Calculated properties

aluminium oxychloride (Pca2_1) by r2SCAN+rVV10 -> formation energy from the elements -2.66 eV per atom [expt.: AlOCl (orthorhombic): formation enthalpy -2.741 eV/atom (298 K)]
lanthanum orthoantimonate (C2/c) by DFT-PBEsol -> formation energy from the elements -2.44 eV per atom